First-principles data

Crystal & Symmetry & Case & Method & Remark & Result & experiment \\
\hline
free-standing Hf0.5Zr0.5O2 slab (parent phase: non-polar orthorhombic Pbcn, orientation: (101), cation layers: 12) & - & 4.9 x 5.7 x 5.2 Å reference cell for hkl, interleaved Hf and Zr planes, uncovered surfaces & LDA on r²SCAN+rVV10 geometries & not checked against measurements; it may have no barrier to the lower form; only metastable & γ_surf (mean of both faces) 1.61 J/m^2; energy with respect to the bulk monoclinic (P21/c) phase 537.8 meV per cation; magnitude of the vacuum-level step across the film 0.06 eV & - \\
a free-standing (100) film of 5 cation layers cut from tetragonal (P42/nmc) ZrO2 & - & indexed on a 3.6 × 3.6 × 5.2 Å cell, bare & one-shot HSE06 on r²SCAN+rVV10 orbitals and geometries & not checked against measurements; it may have no barrier to the lower form; only metastable & γ_surf (mean of both faces) 1.53 J/m^2; energy with respect to the bulk monoclinic (P21/c) phase 809.9 meV per cation & - \\
Co (40-43) & P63/mmc, #194 & unreconstructed stepped surface, (10-11) terraces with closely spaced top two planes, PBEsol minimum-energy edge termination with 8-fold coordinated Co as its least coordinated atom & RPBE on rescaled PBEsol geometries & not checked against measurements & γ_surf 2.16 J/m^2 & Co (phase not stated): mean surface energy 2.282 J/m² (high temperature, printed temperature unit doubtful) \\
slab model of the antipolar orthorhombic Pbca HfO2 (001) surface (free-standing, 6 cation layers) & - & indices in the a, b, c = 10.0, 5.2, 5.0 Å setting, adsorbate-free & PBEsol on r²SCAN+rVV10 geometries & not checked against measurements; it may have no barrier to the lower form; only metastable & γ_surf (mean of both faces) 1.77 J/m^2; energy with respect to the bulk monoclinic (P21/c) phase 521.2 meV per cation; magnitude of the vacuum-level step across the film 0.00 eV & - \\
a free-standing (01-11) film of 6 cation layers cut from hexagonal (P-3m1) La2O3 & - & indexed on a 3.9 × 3.9 × 6.1 Å cell, 2×1 cell, with 1 × (O replaced by 2 Cl) on each face per 55 Å² cell & PBEsol on r²SCAN+rVV10 geometries & not checked against measurements & γ_surf (mean of both faces, relative to the crystal and free HCl and H2O at 0 K) -0.14 J/m^2; energy relative to the bulk hexagonal (P-3m1) phase and free HCl and H2O at 0 K -38.3 meV per cation; oxygen-to-chlorine substitution energy of the bare film per O replaced by 2 Cl (reactant HCl, byproduct H2O, negative if favorable) -2.920 eV; magnitude of the vacuum-level step across the film 0.00 eV & - \\